Calculated properties

Calculations on the B27 FeB(001) surface (9.9 Å thin film) with PET-OMat-S (machine-learned potential) yield an E_surf of 2.84 J/m2.
With DFT-PBEsol, we obtain for the tetragonal Pb5S2Se3(100) surface [No. 139] (4.3 Å thin film) an E_surf of 0.26 J/m2.
Calculations on the cubic AlAs(001) surface [No. 205] (7.0 Å thin film) with DFT (LDA) (remark: doubtful: it includes the strain energy of another functional's geometry) yield an E_surf of 0.56 J/m2.
Calculations on the hexagonal WSi2(0001) surface (13.3 Å thin film) with DFT-r2SCAN (remark: doubtful: it includes the strain energy of another functional's geometry) yield an E_surf of 2.01 J/m2.
Calculations on the tetragonal Zn4CdSe5(100) surface [No. 119] (4.1 Å thin film) with DFT-PBE yield an E_surf of 0.23 J/m2.
Calculations on the chalcopyrite GaAgS2(110) surface (10.2 Å thin film) with PBE+D3(BJ) (remark: doubtful: it includes the strain energy of another functional's geometry) yield an E_surf of 0.57 J/m2.
Calculations on the (100) surface of IrO2 [P42/mnm] (11.4 Å film) with DFT-PBE yield an E_surf of 1.94 J/m2.
With vdW-DF-C09, we obtain for the Cu3Au-type CdPt3(111) surface (9.2 Å thin film) (remark: doubtful: it includes the strain energy of another functional's geometry) an E_surf of 1.89 J/m2.
Calculations on the cubic ThB12(001) surface [No. 225] (3.8 Å thin film) with rVV10 (remark: doubtful: it includes the strain energy of another functional's geometry) yield an E_surf of 3.45 J/m2.
Calculations on the monoclinic NbTaAsP(010) surface [No. 7] (9.6 Å thin film) with MACE-MPA-0 (machine-learned potential) yield an E_surf of 1.65 J/m2.
With DFT-PBE, we obtain for the (110) surface of HfPdBi [I4mm] (7.2 Å film) an E_surf of 0.98 J/m2.
Calculations on the (010) surface of NiSb2 [Pnnm] (12.7 Å film) with DFT-PBE yield an E_surf of 0.75 J/m2.